IrRhNi₂Al₄ (112̄0) [R3̄m], film thickness 4.2 Å / PBEsol / DOS within ~0.2 eV of EF: 0.598 states/eV per atom
Ca2AgAu3Ge2S4Se4 [P2] / TM / electron band mass: 0.33 mₑ
Pd₃S₂ [R32] / MACE-MPA-0 (machine-learned potential) / ΔHf: -0.17 eV atom⁻¹
IrB₃ [P6̄m2], neutral v_Ir defect, 72-atom host supercell, Ir-rich regime / GAM (remark: doubtful) / defect formation energy: 1.47 eV